At the GGA-PBEsol level, the (113) surface of TiPt4Zn2Al (space group P4/mmm) shows a surface energy σ of 1.61 J/m².